Simulation summary

compound  space group  case  functional  remark  result
alpha-Al2O3  R-3c, no. 167  Zn_Al, charge -1, no free-carrier scattering, 1e20 defects/cm³  PBEsol (partly with r²SCAN force constants) + T-matrix and Boltzmann transport  the same calculation in r2SCAN missed its lab check on dopants that give free carriers; the defect's scattering is probably a little low  mean inverse phonon lifetime at 2 THz from defect-induced force-constant changes alone 0.14 ns⁻¹; mean inverse phonon lifetime at 3 THz from defect-induced force-constant changes alone 0.74 ns⁻¹; mean inverse phonon lifetime at 4 THz from defect-induced force-constant changes alone 2.7 ns⁻¹; mean inverse phonon lifetime at 6 THz from defect-induced force-constant changes alone 47 ns⁻¹; mean inverse phonon lifetime at 8 THz from defect-induced force-constant changes alone 70 ns⁻¹; mean inverse phonon lifetime at 12 THz from defect-induced force-constant changes alone 97 ns⁻¹
diamond (C)  -  H_C, charge -1, 2 unpaired electrons, H relaxed off the site, no free-carrier scattering, 1e20 defects/cm³  r²SCAN + T-matrix and Boltzmann transport  this method missed its lab check on dopants that give free carriers; leaves out scattering by the defect's spin or reorientation  mean inverse phonon lifetime at 4 THz from defect-induced force-constant changes alone 0.37 ns⁻¹; mean inverse phonon lifetime at 6 THz from defect-induced force-constant changes alone 2.4 ns⁻¹; mean inverse phonon lifetime at 8 THz from defect-induced force-constant changes alone 18 ns⁻¹; mean inverse phonon lifetime at 12 THz from defect-induced force-constant changes alone 72 ns⁻¹; mean inverse phonon lifetime at 16 THz from defect-induced force-constant changes alone 170 ns⁻¹; mean inverse phonon lifetime at 24 THz from defect-induced force-constant changes alone 100 ns⁻¹
cubic AlP  -  Sn_P, charge -1, no free-carrier scattering, 1e20 defects/cm³  r²SCAN + T-matrix and Boltzmann transport  this method missed its lab check on dopants that give free carriers; the defect's scattering is probably a little low  mean inverse phonon lifetime at 1 THz from defect-induced force-constant changes alone 0.041 ns⁻¹; mean inverse phonon lifetime at 1.5 THz from defect-induced force-constant changes alone 0.23 ns⁻¹; mean inverse phonon lifetime at 2 THz from defect-induced force-constant changes alone 0.94 ns⁻¹; mean inverse phonon lifetime at 3 THz from defect-induced force-constant changes alone 13 ns⁻¹; mean inverse phonon lifetime at 4 THz from defect-induced force-constant changes alone 84 ns⁻¹; mean inverse phonon lifetime at 6 THz from defect-induced force-constant changes alone 67 ns⁻¹
β-Ga2O3  C2/m, no. 12  Pt_Ga, octahedral Ga site, charge +1, no free-carrier scattering, 1e20 defects/cm³  HSE06 (partly with r²SCAN force constants) + T-matrix and Boltzmann transport  the same calculation in r2SCAN missed its lab check on dopants that give free carriers; the defect's scattering is probably a little low; the longest shear waves are probably too slow  mean inverse phonon lifetime at 1 THz from defect-induced force-constant changes alone 0.11 ns⁻¹